DFT results

hafnon (HfSiO4), defect pair of a N-on-O substitution and a Si antisite on the Hf site (NO–SiHf), charge 0, spin 1/2, about Cs symmetry, nucleus: Si with 5 O at 1.80 to 2.00 Å, 1 N at 1.93 Å and 1 Si at 2.61 Å, part of the defect, 1.93 Å from the atom with the most spin; hybrid DFT (HSE06) (remark: the isotropic part lacks core polarization); isotropic ²⁹Si hyperfine coupling a 43.9 MHz; axial ²⁹Si hyperfine coupling b (A∥ = a + 2b) 1.11 MHz
4H-SiC (space group P63mc), Ga on Si's site next to Mg on Si's site, 4H polytype, charge -1, spin 1, on the hexagonal site of Si and the quasi-cubic site of Si, about C1 symmetry, nucleus: Si with 4 C at 1.85 to 1.89 Å, 5.02 Å from the atom with the most spin; r2SCAN on HSE06 geometries (remark: the ground state is unsure; the isotropic part lacks core polarization); isotropic ²⁹Si hyperfine coupling a 12.8 MHz; axial ²⁹Si hyperfine coupling b (A∥ = a + 2b) 0.26 MHz
diamond cubic Si (space group Fd-3m), defect pair of Sn at a substitutional site and Te at a substitutional site (SnSi–TeSi), charge +1, spin 1/2, about C3v symmetry, nucleus: Si with 4 Si at 2.35 to 2.36 Å, 4.47 Å from the atom with the most spin, mean of 3 alike; hybrid DFT (HSE06) (remark: probably depends on the cell's size; the isotropic part lacks core polarization); isotropic ²⁹Si hyperfine coupling a -17.1 MHz; axial ²⁹Si hyperfine coupling b (A∥ = a + 2b) 0.10 MHz
zinc-blende SiGe (space group F-43m), Ga on Si's site next to Ga on Si's site, an ordered alloy, charge -1, spin 1/2, about C2v symmetry, nucleus: Si with 4 Ge at 2.40 Å, 9.92 Å from the atom with the most spin, mean of 2 alike; r2SCAN on HSE06 geometries (remark: the cell is far too small for this state; the isotropic part lacks core polarization); isotropic ²⁹Si hyperfine coupling a -2.70 MHz; axial ²⁹Si hyperfine coupling b (A∥ = a + 2b) -1.77 MHz
alpha-Al2O3 (space group R-3c), Cl on O's site next to Si on Al's site, charge +1, spin 1/2, about C1 symmetry, nucleus: Si with 3 O at 1.68 to 1.73 Å and 1 Cl at 2.38 Å, part of the defect and with the most spin; DD-PBE0 on HSE06 geometries (remark: this charge is never the stable one; the isotropic part lacks core polarization); isotropic ²⁹Si hyperfine coupling a -2295 MHz; axial ²⁹Si hyperfine coupling b (A∥ = a + 2b) -52.8 MHz
alpha-quartz SiO2 (space group P3_221), defect pair of a Hf-on-Si substitution and a Sn-on-Si substitution (HfSi–SnSi), charge +1, spin 1/2, about C1 symmetry, nucleus: Si with 4 O at 1.60 to 1.62 Å, 4.67 Å from the atom with the most spin; DD-PBE0 on HSE06 geometries (remark: the isotropic part lacks core polarization); isotropic ²⁹Si hyperfine coupling a 0.61 MHz; axial ²⁹Si hyperfine coupling b (A∥ = a + 2b) -0.12 MHz
orthorhombic Si2N2O (space group Cmc2_1), Mn-on-Si substitution (MnSi), charge -1, spin 2, about C1 symmetry, nucleus: Si with 1 O at 1.64 Å and 3 N at 1.68 to 1.74 Å, 3.16 Å from the atom with the most spin; DD-PBE0 on HSE06 geometries (remark: the isotropic part lacks core polarization); isotropic ²⁹Si hyperfine coupling a -4.09 MHz; axial ²⁹Si hyperfine coupling b (A∥ = a + 2b) -0.59 MHz
tetragonal ZrSiO4 (space group I4_1/amd), O-site vacancy (VO), charge +1, spin 1/2, about Cs symmetry, nucleus: Si with 3 O at 1.61 Å, with the most spin; PBEsol on HSE06 geometries (remark: this charge is never the stable one; the isotropic part lacks core polarization); isotropic ²⁹Si hyperfine coupling a -459 MHz; axial ²⁹Si hyperfine coupling b (A∥ = a + 2b) -36.5 MHz
ZB GaAs, defect pair of a Si-on-As substitution and a Zn-on-Ga substitution (SiAs–ZnGa), charge -1, spin 1/2, about C3v symmetry, nucleus: Si with 3 Ga at 2.38 Å and 1 Zn at 2.55 Å, part of the defect and with the most spin; PBEsol on HSE06 geometries (remark: the isotropic part lacks core polarization); isotropic ²⁹Si hyperfine coupling a -39.5 MHz; axial ²⁹Si hyperfine coupling b (A∥ = a + 2b) -33.0 MHz
baddeleyite (ZrO2), defect pair of a Ga-on-Zr substitution and a Si-on-Zr substitution (GaZr–SiZr), charge 0, spin 1/2, about C1 symmetry, nucleus: Si with 4 O at 1.64 to 1.66 Å, part of the defect, 2.88 Å from the atom with the most spin; DD-PBE0 on HSE06 geometries (remark: a lower, rearranged state exists; the isotropic part lacks core polarization); isotropic ²⁹Si hyperfine coupling a 18.0 MHz; axial ²⁹Si hyperfine coupling b (A∥ = a + 2b) -0.63 MHz
beta-Si3N4, Ir interstitial defect (Ir_{i}), charge -2, spin 1/2, about C3h symmetry, nucleus: Si with 4 N at 1.71 to 1.74 Å, 3.98 Å from the atom with the most spin, mean of 6 alike; hybrid DFT (HSE06) (remark: this charge is never the stable one; the isotropic part lacks core polarization); isotropic ²⁹Si hyperfine coupling a 1.09 MHz; axial ²⁹Si hyperfine coupling b (A∥ = a + 2b) -0.34 MHz
argutite (GeO2), defect pair of a Si-on-Ge substitution and a Ge-site vacancy (SiGe–VGe), charge -3, spin 1/2, about C1 symmetry, nucleus: Si with 6 O at 1.76 to 1.81 Å, part of the defect, 1.8 Å from the atom with the most spin; PBEsol on HSE06 geometries (remark: the isotropic part lacks core polarization); isotropic ²⁹Si hyperfine coupling a 20.3 MHz; axial ²⁹Si hyperfine coupling b (A∥ = a + 2b) -0.54 MHz